Simulation summary

According to r²SCAN, Hf3FeCo8 in R3m has an electrons per atom (filled shells, Hf 5d) of 3.3, a band centre from the Fermi level (filled shells, Hf 5d) of -2.85 eV, an electrons per atom (filled shells, Fe 3d) of 6.6, a band centre from the Fermi level (filled shells, Fe 3d) of -3.29 eV, an electrons per atom (filled shells, Co 3d) of 7.8 and a band centre from the Fermi level (filled shells, Co 3d) of -2.65 eV.
According to r²SCAN, CoSbS in Pbca has an electron mass (along c) of 0.63 m_e, an electron mass (along a) of 0.70 m_e and an electron mass (along b) of 0.95 m_e.
According to r²SCAN, Zr2MnFe in Fm-3m has a formation energy of 0.0 eV per atom.
At the r²SCAN level, LaMn2Ir3 in P6/mmm shows a field gradient Vzz (La) of 3.56 ×10²¹ V/m², a field gradient's asymmetry (La) of 0.00, a quadrupole coupling size (La) of 17.7 MHz, a highest NQR line (La) of 3.80 MHz, a field gradient Vzz (Mn) of -5.04 ×10²¹ V/m² and a field gradient's asymmetry (Mn) of 0.00.
At the r2SCAN+rVV10 level, Cs5PdAs2 in P63/mmc shows a site moments (Pd) of 0.27 μB and a site moments (As) of 0.12 μB.
At the r²SCAN level, tetragonal Co2HfGa in P4/mmm shows a quadrupole coupling size (Hf) of 89.9 MHz, a highest NQR line (Hf) of 19.3 MHz, a field gradient Vzz (Ga) of 6.35 ×10²¹ V/m², a field gradient's asymmetry (Ga) of 0.00, a quadrupole coupling size (Ga) of 26.2 MHz and a highest NQR line (Ga) of 13.1 MHz.
According to r²SCAN, orthorhombic Pd3Sn2P in Cmc2_1 has an interband ε2 (0.5 eV) of 79, an interband ε2 (0.75 eV) of 48, an interband ε2 (1 eV) of 40, an interband ε2 (1.25 eV) of 34, an interband ε2 (1.5 eV) of 29 and an interband ε2 (2 eV) of 22.
According to r2SCAN+rVV10, orthorhombic Gd5CoSb2 in Pnma has a states at the Fermi level of 0.51 per eV per atom.
According to r2SCAN+rVV10, monoclinic Ce4N2Te2Se in C2/m has a plasma frequency of 0.83 eV, a rms Fermi velocity of 0.84 ×10⁵ m/s, a resistivity times mean free path of 94.0 ×10⁻¹⁶ Ω m², a lowest plasma frequency of 0.36 eV, a highest plasma frequency of 1.25 eV and a resistivity times mean free path along best axis of 54.8 ×10⁻¹⁶ Ω m².
According to r²SCAN, orthorhombic Ca3CuAu6Ge4 in Imm2 has a mean Bader charge (Ca) of 1.44 e, a mean Bader charge (Cu) of 0.20 e, a mean Bader charge (Au) of -0.68 e and a mean Bader charge (Ge) of -0.10 e.
At the r2SCAN+rVV10 level, monoclinic Sn3AsTeS in P2_1/m shows a permittivity at 633 nm (ε1) of 4.1 and a permittivity at 633 nm (ε2) of 18.
According to r²SCAN, monoclinic TiIrZn2 in P2_1/m has a mean Bader charge (Ti) of 1.48 e, a mean Bader charge (Ir) of -1.52 e and a mean Bader charge (Zn) of 0.02 e.
According to r²SCAN, Pd3PtB in Immm has a unscreened plasma energy of free electrons of 5.08 eV, a least unscreened plasma energy over polarisations of 4.82 eV, a lowest plasmon of 23.35 eV, a plasmonic quality −ε1/ε2 at 633 nm of 0.52, a sunlight absorbed by an opaque piece of 35 % and a daylight through a 10 nm film of 29 %.
According to r²SCAN, tetragonal Ti2Ir2Sn in P4/mbm has a states at Fermi level with spin-orbit coupling of 0.19 per eV per atom.
According to r²SCAN, tetragonal Zr12AlSn3 in P4/mmm has a states at the Fermi level per eV per atom of its element (Zr 4d) of 0.90, a states at the Fermi level per eV per atom of its element (Al 3p) of 0.38, a states at the Fermi level per eV per atom of its element (Sn 5s) of 0.016 and a states at the Fermi level per eV per atom of its element (Sn 5p) of 0.36.
At the r²SCAN level, α-Sr2V2O7 in P-1 shows a gap slope with pressure of 23.8 meV/GPa, a calculated gap slope with log volume of -1.33 eV, a calculated least direct gap slope with log volume of -0.97 eV and a hydrostatic bulk modulus of 56.0 GPa.
At the r²SCAN level, hexagonal MnRh3Ge2 in P6_3/mmc shows an interband ε2 (0.5 eV) of 55, an interband ε2 (0.75 eV) of 36, an interband ε2 (1 eV) of 35, an interband ε2 (1.25 eV) of 24, an interband ε2 (1.5 eV) of 23 and an interband ε2 (2 eV) of 19.
At the r²SCAN level, orthorhombic Cr2FeC2 in Cmcm shows a field gradient Vzz (Cr) of 2.82 ×10²¹ V/m², a field gradient's asymmetry (Cr) of 0.24, a quadrupole coupling size (Cr) of 10.2 MHz, a highest NQR line (Cr) of 5.17 MHz, a field gradient Vzz (Fe) of -2.01 ×10²¹ V/m² and a field gradient's asymmetry (Fe) of 0.01.
At the r²SCAN level, monoclinic Ag3PbCl2F6 in C2/m shows a states at Fermi level with spin-orbit coupling of 0.33 per eV per atom.
According to r²SCAN, V5WMo4 in P4/mmm has an interband ε2 (0.5 eV) of 55, an interband ε2 (0.75 eV) of 34, an interband ε2 (1 eV) of 29, an interband ε2 (1.25 eV) of 27, an interband ε2 (1.5 eV) of 28 and an interband ε2 (2 eV) of 27.
At the r²SCAN level, tetragonal CeBiPuO2 in I4mm shows a plasma frequency of 3.25 eV, a rms Fermi velocity of 3.07 ×10⁵ m/s, a resistivity times mean free path of 22.1 ×10⁻¹⁶ Ω m², a lowest plasma frequency of 0.93 eV, a highest plasma frequency of 3.93 eV and a resistivity times mean free path along best axis of 16.2 ×10⁻¹⁶ Ω m².
At the r²SCAN level, monoclinic FrK4F5 in C2/m shows a hole mass (along b) of 18 m_e.
At the r2SCAN+U level, CaMg14FeO16 in P4/mmm shows a mean Bader charge (Ca) of 1.47 e, a mean Bader charge (Mg) of 1.74 e, a mean Bader charge (Fe) of 1.39 e and a mean Bader charge (O) of -1.71 e.
According to r²SCAN, cubic Li4Be3(AsO4)3Cl in P-43n has a gap slope with pressure of 73.0 meV/GPa, a calculated gap slope with log volume of -4.84 eV, a calculated least direct gap slope with log volume of -4.84 eV and a hydrostatic bulk modulus of 66.3 GPa.